Computed values

| Crystal | Space group | Case | experiment | Method | Result |
|---|---|---|---|---|---|
| CsBa2Cr2F11 | I4/mmm | - | - | GGA-PBE | computed least direct gap 2.42 eV |
| ScSbO₃ | R-3 | - | - | HSE06 | computed least direct gap 4.86 eV |
| CsCu2NbSe4 | Ama2 | - | - | HSE06 | computed least direct gap 2.45 eV |
| Ti₅Sn₂S₁₂ | C2/m | - | - | r²SCAN+rVV10 | computed least direct gap 0.26 eV |
| KTaO₂ | R-3m | - | - | HSE06 | computed least direct gap 2.19 eV |
| VReBr₆ | P31m | - | - | r²SCAN+U+rVV10 | computed least direct gap 1.15 eV |
| potassium silanide | Pnma | - | - | r²SCAN+rVV10 | computed least direct gap 2.21 eV |
| LaAgO₂ | R-3m | - | - | HSE06 | computed least direct gap 4.25 eV |
| OsTeS | P2₁3 | - | - | HSE06 | computed least direct gap 0.95 eV |
| Rb₂LiVS₄ | Fddd | - | - | HSE06 | computed least direct gap 2.58 eV |
| palladium nitrate | P2₁/c | - | - | HSE06 | computed least direct gap 3.54 eV |
| CaPoF₆ | P4₂/m | - | - | HSE06 | computed least direct gap 6.33 eV; density 5.27 g/cm³; energy above competing phases 16 meV/atom |
| Rb₂Te₃ | Immm | - | - | HSE06 | computed least direct gap 1.29 eV |
| CuNi₂O₃ | C2/m | - | - | r²SCAN | computed least direct gap 1.03 eV |
| Ra2AcBiO6 | I4/m | - | - | r²SCANh | computed least direct gap 3.80 eV; density 9.03 g/cm³; energy above competing phases -75 meV/atom |
| Ni3MnFe2O8 | R-3m | - | - | r²SCAN+U | computed least direct gap 1.08 eV |
| CsMnTiOF5 | Imma | - | - | r²SCAN+U | computed least direct gap 2.39 eV |
| CH₃BF₂ | P2₁/m | - | - | HSE06 | computed least direct gap 8.99 eV |
| Cs₂PtTe₂ | Immm | - | - | HSE06 | computed least direct gap 2.33 eV |
| CoPtF₆ | R-3 | - | density 6.09 g/cm³ (LiSbF6 type, powder) | HSE06 | computed least direct gap 3.78 eV; density 5.86 g/cm³ |
| Sr2ZnWO6 | P21/c | - | - | HSE06 | computed least direct gap 4.78 eV |
| UO₂(OH)₂·H₂O | Pnc2 | spin polarization neglected | - | r²SCAN+rVV10 | computed least direct gap 2.92 eV |
| Li₃In₂AlSn₃ | P3m1 | - | - | HSE06 | computed least direct gap 0.40 eV |
| Rb₂Pd₃S₄ | Fddd | - | - | HSE06 | computed least direct gap 2.40 eV |
| (C₆O₂Cl₄)(Cl₂) | P-1 | - | - | r²SCAN+D4 | computed least direct gap 1.60 eV |
| Cs3Ag3Bi2 | Cmcm | - | - | HSE06 | computed least direct gap 1.04 eV |
| K₄Te₂(CO₃) | P-3m1 | - | - | r²SCAN | computed least direct gap 1.35 eV |
| NaN3 | R-3m | - | density 1.846 g/cm³ (hexagonal, 293 K) | HSE06 | computed least direct gap 5.92 eV; density 1.81 g/cm³; energy above competing phases -4 meV/atom |
| palladium(II) oxychloride | I4₁/amd | - | - | HSE06 | computed least direct gap 2.73 eV |
| defect chalcopyrite HgAl2Se4 | I-4 | - | - | HSE06 | computed least direct gap 2.46 eV |
| ordered Ba₀.₅Ca₀.₅I₂ | C2/m | - | - | HSE06 | computed least direct gap 4.49 eV |
| Ba₃La₂Al₂O₇(O₂)₂ | I4mm | - | - | HSE06 | computed least direct gap 1.40 eV |